Computed values

When YFe4Ge2 in Pnnm is calculated with r2SCAN+rVV10, the bulk modulus B is 124 GPa.
When Ca2Pt9Ge3 in C2/c is calculated with r²SCAN, the magnetic moment per atom is 0.0 Bohr magnetons per atom.
When the (010) surface of NbGaGe in Cmcm is calculated with r2SCAN+rVV10, the specific surface energy is 1.4 J/m2.
When hexagonal Zr3C2Bi in P6_3/mmc is calculated with r²SCAN, the volume per atom is 17 Å³ per atom.